Calculated properties

| compound | space group | functional | remark | result |
|---|---|---|---|---|
| Al2AsP | P-4m2, #115 | HSE06 + spin-orbit coupling | - | undoped conductivity σ along lattice vector a divided by scattering time τ at 900 K 5e-05 ×10¹⁸ per Ω m s; σ_c/τ (undoped, 900 K) 6.4e-05 ×10¹⁸ per Ω m s |
| hexagonal MoSi2 | - | r²SCAN + spin-orbit coupling | The undoped crystal's own electrons and holes change the coefficient by 10 μV/K or more up to 10¹⁹ per cm³ at 300 K, up to 10²⁰ at 600 K and up to 10²⁰ at 900 K, and the second set's often at heavier doping and lower temperature too. Those values hang on the gap, and on giving electrons and holes the same relaxation time. HSE06 gives these bands a gap of 0.54 eV | intrinsic conductivity per unit relaxation time (σ/τ) at T = 300 K 0.14 ×10¹⁸ per Ω m s; intrinsic conductivity per unit relaxation time (σ/τ) at T = 600 K 1.6 ×10¹⁸ per Ω m s; intrinsic conductivity per unit relaxation time (σ/τ) at T = 900 K 4.6 ×10¹⁸ per Ω m s |
| Zr3Al4C6 | R-3m | r²SCAN + spin-orbit coupling | The undoped crystal's own electrons and holes change the coefficient by 10 μV/K or more up to 10²¹ per cm³ at 300 K, up to 10²¹ at 600 K and up to 10²¹ at 900 K, and the second set's often at heavier doping and lower temperature too. Those values hang on the overlap, and on giving electrons and holes the same relaxation time. r2SCAN can close a real gap. HSE06 gives these bands no gap | intrinsic conductivity per unit relaxation time (σ/τ) at T = 300 K 130 ×10¹⁸ per Ω m s; intrinsic conductivity per unit relaxation time (σ/τ) at T = 600 K 140 ×10¹⁸ per Ω m s; intrinsic conductivity per unit relaxation time (σ/τ) at T = 900 K 140 ×10¹⁸ per Ω m s |
| La2OTe2 | Ibam | HSE06 + spin-orbit coupling | - | intrinsic conductivity per unit relaxation time (σ/τ) at T = 300 K 1.2e-05 ×10¹⁸ per Ω m s; intrinsic conductivity per unit relaxation time (σ/τ) at T = 600 K 0.0092 ×10¹⁸ per Ω m s; intrinsic conductivity per unit relaxation time (σ/τ) at T = 900 K 0.11 ×10¹⁸ per Ω m s |
| Al5C3N | P63mc, #186 | r²SCAN + spin-orbit coupling | The undoped crystal's own electrons and holes change the coefficient by 10 μV/K or more up to 10¹⁸ per cm³ at 900 K, and the second set's often at heavier doping and lower temperature too. Those values hang on the gap, and on giving electrons and holes the same relaxation time. r2SCAN usually makes a gap too narrow. HSE06 gives these bands a gap of 1.62 eV | intrinsic conductivity per unit relaxation time (σ/τ) at T = 600 K 0.00023 ×10¹⁸ per Ω m s; intrinsic conductivity per unit relaxation time (σ/τ) at T = 900 K 0.016 ×10¹⁸ per Ω m s |
| NbSe2Br2 | C2/m, #12 | HSE06 + spin-orbit coupling | - | intrinsic conductivity per unit relaxation time (σ/τ) at T = 900 K 0.00053 ×10¹⁸ per Ω m s |
| Be2SnSiAs4 | I-4 | r²SCAN + spin-orbit coupling | The undoped crystal's own electrons and holes change the coefficient by 10 μV/K or more up to 10¹⁸ per cm³ at 900 K, and the second set's often at heavier doping and lower temperature too. Those values hang on the gap, and on giving electrons and holes the same relaxation time. r2SCAN usually makes a gap too narrow. HSE06 gives these bands a gap of 1.20 eV | intrinsic conductivity per unit relaxation time (σ/τ) at T = 600 K 0.00065 ×10¹⁸ per Ω m s; intrinsic conductivity per unit relaxation time (σ/τ) at T = 900 K 0.022 ×10¹⁸ per Ω m s |
| Cd3ZnTe4 | I-42m | HSE06 + spin-orbit coupling | - | undoped conductivity σ along lattice vector a divided by scattering time τ at 900 K 0.00057 ×10¹⁸ per Ω m s; σ_c/τ (undoped, 900 K) 0.00057 ×10¹⁸ per Ω m s |
| Cu3TaTe3Se | R3m, #160 | HSE06 + spin-orbit coupling | - | undoped conductivity σ along lattice vector a divided by scattering time τ at 900 K 0.00041 ×10¹⁸ per Ω m s; σ_c/τ (undoped, 900 K) 0.00034 ×10¹⁸ per Ω m s |
| LaAsP4 | P21/m | r²SCAN + spin-orbit coupling | The undoped crystal's own electrons and holes change the coefficient by 10 μV/K or more up to 10¹⁸ per cm³ at 300 K, up to 10¹⁹ at 600 K and up to 10²⁰ at 900 K, and the second set's often at heavier doping and lower temperature too. Those values, of which some even have their sign reversed, hang on the gap, and on giving electrons and holes the same relaxation time. r2SCAN usually makes a gap too narrow. HSE06 gives these bands a gap of 0.63 eV | intrinsic conductivity per unit relaxation time (σ/τ) at T = 300 K 0.010 ×10¹⁸ per Ω m s; intrinsic conductivity per unit relaxation time (σ/τ) at T = 600 K 0.42 ×10¹⁸ per Ω m s; intrinsic conductivity per unit relaxation time (σ/τ) at T = 900 K 1.8 ×10¹⁸ per Ω m s |
| Ge2Sb2Te5 | Cm | HSE06 + spin-orbit coupling | - | electrical conductivity per relaxation time σ/τ of the undoped material in its most conductive direction at 300 K 25 ×10¹⁸ per Ω m s; electrical conductivity per relaxation time σ/τ of the undoped material in its most conductive direction at 600 K 40 ×10¹⁸ per Ω m s; electrical conductivity per relaxation time σ/τ of the undoped material in its most conductive direction at 900 K 61 ×10¹⁸ per Ω m s; σ/τ (no doping, second principal direction, T = 300 K) 6.0 ×10¹⁸ per Ω m s; σ/τ (no doping, second principal direction, T = 600 K) 9.0 ×10¹⁸ per Ω m s; σ/τ (no doping, second principal direction, T = 900 K) 13 ×10¹⁸ per Ω m s |
| magnesium zinc phosphide MgZn2P2 | P-3m1, #164 | HSE06 + spin-orbit coupling | - | undoped conductivity σ along lattice vector a divided by scattering time τ at 600 K 8.2e-05 ×10¹⁸ per Ω m s; undoped conductivity σ along lattice vector a divided by scattering time τ at 900 K 0.0086 ×10¹⁸ per Ω m s; σ_c/τ (undoped, 600 K) 8e-05 ×10¹⁸ per Ω m s; σ_c/τ (undoped, 900 K) 0.0075 ×10¹⁸ per Ω m s |
| Bi4SnS7 | P-3m1 | r²SCAN + spin-orbit coupling | The undoped crystal's own electrons and holes change the coefficient by 10 μV/K or more up to 10¹⁸ per cm³ at 300 K, up to 10²⁰ at 600 K and up to 10²⁰ at 900 K, and the second set's often at heavier doping and lower temperature too. Those values, of which some even have their sign reversed, hang on the gap, and on giving electrons and holes the same relaxation time. r2SCAN usually makes a gap too narrow. HSE06 gives these bands a gap of 0.50 eV | intrinsic conductivity per unit relaxation time (σ/τ) at T = 300 K 0.026 ×10¹⁸ per Ω m s; intrinsic conductivity per unit relaxation time (σ/τ) at T = 600 K 0.75 ×10¹⁸ per Ω m s; intrinsic conductivity per unit relaxation time (σ/τ) at T = 900 K 2.3 ×10¹⁸ per Ω m s |
| Cu2Al2TeSe3 | C2, #5 | r²SCAN + spin-orbit coupling | - | intrinsic conductivity per unit relaxation time (σ/τ) at T = 900 K 0.0014 ×10¹⁸ per Ω m s |
| Ge5SeS4 | C2/m, #12 | HSE06 + spin-orbit coupling | - | electrical conductivity per relaxation time σ/τ of the undoped material in its most conductive direction at 300 K 0.11 ×10¹⁸ per Ω m s; electrical conductivity per relaxation time σ/τ of the undoped material in its most conductive direction at 600 K 1.2 ×10¹⁸ per Ω m s; electrical conductivity per relaxation time σ/τ of the undoped material in its most conductive direction at 900 K 3.5 ×10¹⁸ per Ω m s; σ/τ (no doping, second principal direction, T = 300 K) 0.10 ×10¹⁸ per Ω m s; σ/τ (no doping, second principal direction, T = 600 K) 1.1 ×10¹⁸ per Ω m s; σ/τ (no doping, second principal direction, T = 900 K) 3.4 ×10¹⁸ per Ω m s |
| AgCu(BF4)2 | P-3m1, #164 | r²SCAN + spin-orbit coupling | The undoped crystal's own electrons and holes change the coefficient by 10 μV/K or more up to 10¹⁹ per cm³ at 600 K and up to 10²⁰ at 900 K, and the second set's often at heavier doping and lower temperature too. Those values, of which some even have their sign reversed, hang on the gap, and on giving electrons and holes the same relaxation time. r2SCAN usually makes a gap too narrow. HSE06 gives these bands a gap of 3.28 eV; The holes are so heavy that they may hop rather than move in bands, which the calculation assumes | intrinsic conductivity per unit relaxation time (σ/τ) at T = 900 K 0.034 ×10¹⁸ per Ω m s |